DFT results

WIr2 in P21/m
functional: r2SCAN
formation energy: -0.34 eV per atom